Calculated properties

When As$_5$Ga$_2$In$_2$Y [No. 71] is calculated with HSE, the calculated band gap is 0.0 eV.
We ran DD-RSH-CAM on BiLi$_2$O$_6$Ta [No. 146] (sheared by +4.5% between the [0001] and [11-20] axes) and found that its calculated band gap is 3.6 eV.
When Sb$_3$Se$_4$ [No. 166] is calculated with r2SCAN+rVV10, the calculated band gap is 0.0 eV.
We ran vdW-DF3-opt2 on Ca3MgO12 [C2] and found that its calculated band gap is 2.5 eV.
We ran r2SCAN+SOC on SrAu2Zn2 [P4/nmm] (on the lattice of SrAu2Al2) and found that its calculated band gap is 0.0 eV.
We ran HSE on In3GaAl2As5P [Cm] and found that its calculated band gap is 1.4 eV.
We ran GGA-PBEsol on Ge$_4$Pt$_4$Zr$_3$ [No. 71] (cell parameters taken from Zr$_3$Ni$_4$Ge$_4$) and found that its calculated band gap is 0.0 eV.
When AgCu$_2$Ru [No. 10] is calculated with GGA-PBEsol, the calculated band gap is 0.0 eV.
When AuF$_6$Tc [No. 148] is calculated with WC, the calculated band gap is 0.0 eV.
When C$_{18}$H$_4$Cl$_4$As$_4$S$_4$ [No. 2] is calculated with LDA (remark: doubtful: the cells may differ in a second way, such as a distortion that only some of them made, so their differences needn't come from the stated change), the calculated band gap is 0.7 eV.
When ordered Sn$_{0.8}$Ge$_{0.2}$S$_{0.2}$Se$_{1.8}$ [No. 8] is calculated with AK13, the calculated band gap is 1.1 eV.
When MoNTa [No. 129] (ε_[001] = +2%, uniaxial) is calculated with HSE, the calculated band gap is 0.0 eV.